Computed values

At the DFT-HSE06 level, Cs2VBr4 in I4/mmm shows a calculated bandgap of 3.79 eV.
At the DFT-HSE06 level, SrNb(BO3)2 in P-1 shows a calculated bandgap of 1.92 eV.
According to DFT-HSE06, ZnCN3H6I3 in P1, no. 1 has a calculated bandgap of 3.69 eV.
At the DFT-HSE06 level, Eu2Pt2O7 in Fd-3m shows a calculated bandgap of 2.49 eV.
At the DFT-HSE06 level, BSe2 in P21/c, no. 14 shows a calculated bandgap of 2.61 eV.
At the DFT-r2SCAN level, SrAu10Ge2 in Fmmm shows a calculated bandgap of 0.00 eV.
At the r2SCAN+rVV10 level, C10H10V in P21/c, no. 14 shows a calculated bandgap of 2.30 eV.
At the DFT-r2SCAN level, Zn6AuPt in C2/m, no. 12 shows a calculated bandgap of 0.00 eV.
According to DFT-HSE06, C10H10F2O6 in P-1, no. 2 has a calculated bandgap of 6.09 eV.
According to DFT-r2SCAN, HgCa2AsP in Cmc21, no. 36 has a calculated bandgap of 0.83 eV.
At the DFT-r2SCAN level, Fe2Ba2Ge2N in C2/m, no. 12 shows a calculated bandgap of 0.00 eV.
According to DFT-r2SCAN, UAcCe2S8 in Pmmm, no. 47 has a calculated bandgap of 0.41 eV.